## Ir2Zn2B (P4/mbm), (100) surface, 11.3 Å film
HSE06 results
computed bandgap energy: 0.00 eV

## Co3Cu4Ni3 (P3m1)
r2SCAN results
remark: doubtful
spin polarisation of the electronic states near the Fermi level: -54.94 %

## BCaPt3 (P-31m), neutral Ca_{i} defect, supercell of 30 atoms
r2SCAN+SOC results
DOS within ~0.4 eV of EF: 0.321 states/eV per atom

## Ge5Se2Sn2Te5 (Cm), S_{Se} defect (next to 6 Ge), on 1 of 6 sublattice sites
MS2 results
remark: doubtful: it includes the strain energy of another functional's geometry
energy of substitution: 0.09 eV

## Cs3I5Rb2(100) (C2/m), 15.3 Å thick film
r2SCAN+rVV10+SOC results
remark: doubtful: it includes the strain energy of another functional's geometry
specific surface energy: 0.28 J/m²

## MgNi(10-10) (P63/mmc), 12.9 Å thick film
r2SCAN+rVV10 results
DOS within ~0.2 eV of EF: 0.609 states/eV per atom

## Cu3Pt2 (P4/mmm), Fe_{Cu} defect (site 2 of 4), with 8.33% iron
r2SCAN results
cell length a: 2.772 Å
lattice parameter c: 17.05 Å
relative change in volume per atom: 0.401 %

## Ca5Ir3O12 (P-62m), Hf_{Ca} defect (7-fold site), on 1 of 10 sublattice sites
r2SCAN results
cell length a: 9.294 Å
lattice parameter c: 3.214 Å
average of the 7 shortest interatomic distances from the doping site: 2.176 Å
relative change in volume per atom: -1.332 %

## Si6TaV2(001) (C222), 12.8 Å thick film
HSE06 results
DOS within ~0.2 eV of EF: 0.349 states/eV per atom

## Pb3SnS4 (Pmn21), Se substituting for S (site 2 of 3), 1 in 16
r2SCAN results
computed largest eigenvalue gap in the neighborhood of the Fermi level: 0.598 eV
computed energy of the lowest unoccupied state relative to the highest occupied state: 0.598 eV

## MnNaO6Si2 (C2/c), Pt_{Mn} defect, on 1 of 4 sublattice sites
r2SCAN results
energy of substitution: 5.07 eV

## Mo2O7Y2 (Fd-3m)
PBEsol+DMFT results
max. long-lived d moment (PM state): 1.673 μB
max. d-shell μ_inst: 2.146 μB